Simulation summary

Task: estimate the r2SCANh result for chalcopyrite NaPN$_2$ (remark: without LO-TO splitting).
Answer: highest phonon wavenumber at q = 0 (without LO–TO splitting) 1132 1/cm

Task: estimate the HSE result for Sr$_2$Hf$_7$O$_{16}$ (R$\bar{3}$) (remark: without LO-TO splitting).
Answer: highest phonon wavenumber at q = 0 (without LO–TO splitting) 794 1/cm

Q: What does r2SCANh give for W$_2$Sb$_2$O$_9$ (Pbcn) (remark: without LO-TO splitting)?
A: The highest phonon wavenumber at q = 0 (without LO–TO splitting) is 1050 1/cm.

Task: estimate the PBE0 result for K2SrP4O12 (I-4) (remark: without LO-TO splitting).
Answer: highest phonon wavenumber at q = 0 (without LO–TO splitting) 1288 1/cm